Computed values

Within HSE06-D3//r2SCAN+rVV10, Mo(NMe2)4 adsorbed on amorphous SiO2 with 2.1 OSiMe3 and 2.1 OH per nm² (intact molecule, surface coverage 0.69 nm^-2) (remark: not checked against measurements; one small patch, and a learned potential made the glass; the surface is metastable, as it has a lower form) is found to have an electronic adsorption energy ΔE_ads, exothermic negative of -0.83 eV.

Hf(NH2)Cl* → Hf(NH)Cl* + H* on Hf/N-terminated HfN(100) was studied in RPBE//rev-vdW-DF2 (remark: this method puts whole depositions too far uphill; the program warned about an electronic state), where its energy of reaction with all species adsorbed separately equals -0.42 eV.

An antimony-for-aluminum substitution (SbAl) in alpha-Al2O3 (overall spin moment 0 μB when the defect charge is +2, 1 μB when it is +1) was studied in DD-r2SCAN (remark: one charge is never the lowest (negative U); such values missed their lab check), where its photon energy of vertical emission on electron capture at charge +2, if radiative equals 2.39 eV, its vertical optical transition energy for electron ionization at q = +1 equals 6.61 eV, its vertical emission energy for radiative capture of a hole by the defect in charge state +1 equals 3.54 eV and its vertical photoionisation energy for hole release from charge state +2 equals 7.76 eV.

CH3CH(CH3)CH3* formation via Ru(CH3CH(CH2)CH3)F4* + H* → RuF4* + CH3CH(CH3)CH3* on the RuAl(100) surface terminated by aluminum was studied in harmonic transition-state theory on rev-vdW-DF2 (remark: this method missed its lab check on barriers; the saddle is only one stage's, and another may be higher; a much lower path may exist; DFT didn't follow the whole path), where its log10 of the forward rate constant in s⁻¹ at 200 °C, per site at unit coverages equals 0.1, its log10 of the forward rate constant in s⁻¹ at 300 °C, per site at unit coverages equals 2.4, its log10 of the forward rate constant in s⁻¹ at 400 °C, per site at unit coverages equals 3.9 and its log10(k_rev/s⁻¹) at 300 °C, per site at unit coverages equals -1.9.

Interstitial He at the intrinsic stacking fault on (111) in InP [F-43m] (charge 0) was studied in r2SCAN (VASP) (remark: not checked against measurements), where its segregation energy at the lowest-energy site in the fault (negative = bound) equals -0.170 eV.

Within RPBE on r2SCAN+rVV10 geometries, one Mo atom on freestanding single-layer h-BN with an isolated B monovacancy (remark: the same calculation in r2SCAN+rVV10 missed its lab check) is found to have a binding energy at the most stable site, relative to the free atom (positive = bound) of 8.86 eV, a relative energy of the permeation transition state (reference: isolated atom) of -6.74 eV, an energy of the lowest-energy site referenced to the adatom on the pristine sheet of -8.99 eV and an energy of the penetration transition state referenced to the adatom on the pristine sheet of -6.87 eV.

The reaction Mg(C5H5)2(g) → MgC5H5* + C5H5* (dissociative adsorption; MgC5H5 goes to the As atom and C5H5 to the Ga atom) at two bonded surface atoms (bare Ga and bare As) on clean GaAs(110) surface (surface cell area 1.35 nm²) was studied in rev-vdW-DF2//r2SCAN+rVV10 (remark: r2SCAN+rVV10 missed its lab check on barriers; the saddle covers only part of the step), where its activation barrier from the adsorbed state equals 0.59 eV, its E_TS relative to separated reactants equals -0.07 eV, its E_a,rev equals 0.48 eV and its ΔE‡_overall, largest rise from any state to a subsequent one equals 0.59 eV.

gaseous Pt(MeCp)Me3 (name: trimethyl(methylcyclopentadienyl)platinum) was studied in ωB97M-V//ωB97X-D3(BJ), where its weight of C-centered 2p orbitals in the rearranged anion's excess-electron orbital equals 50 %, its weight of Pt-centered 5d orbitals in the rearranged anion's excess-electron orbital equals 39 %, its weight of C-centered 2s orbitals in the rearranged anion's excess-electron orbital equals 5 % and its spatial extent (rms radius) of the excess-electron orbital in the anion at its rearranged geometry equals 1.9 Å.